Compound  Space group  Functional  Remark  Enthalpy of mixing ΔH_mix from the Pmn21 end members Ag₂CdSiS₄ and Ag₂CdSiSe₄ [meV/atom]
monoclinic Ag₄Cd₂Si₂SeS₇  Pm, monoclinic  LAK  doubtful: it includes the strain energy of another functional's geometry  3.888